Computed values

Formula  Symmetry  Functional  max. polar LO freq. [1/cm]
Ca3Cu2O5  Immm  PBEsol+U  682